Simulation summary

Formula; Symmetry; System; Theory; Remark; Result
alpha-zirconium monosilicide; -; -; PBEsol; -; DOS within ~0.4 eV of EF 0.311 states/eV per atom
orthorhombic MoWPt₂Pd₂; Pmm2, orthorhombic; superlattice period 2 + 2; r2SCAN; -; DOS within ~0.4 eV of EF 0.560 states/eV per atom
tetragonal Y₂ZnAl; P4/mmm, tetragonal; -; WC; -; DOS within ~0.4 eV of EF 0.649 states/eV per atom
Ti2Si; I4/mcm; -; HSE03; -; DOS within ~0.4 eV of EF 0.419 states/eV per atom
orthorhombic TiRhCu₂Ni₂; Imm2, orthorhombic; superlattice period 1 + 1; WC; doubtful: the average over energy may be far from the value at the Fermi level itself, and can even change the other way; DOS within ~0.4 eV of EF 0.928 states/eV per atom
rhombohedral MgZr₂; R-3m, rhombohedral; -; WC; -; DOS within ~0.4 eV of EF 0.906 states/eV per atom
rhombohedral Ca₂Ag₃Ga; R-3m, rhombohedral; -; PBEsol; -; DOS within ~0.4 eV of EF 0.497 states/eV per atom
monoclinic CrMoB₃; C2/m, monoclinic; superlattice period 2 + 2; r2SCAN; -; "DOS within ~0.4 eV of EF 0.436 states/eV per atom; spin polarization ratio near the Fermi energy 23.53 %; largest local magnetic moment (spin contribution) 1.843 μ_B"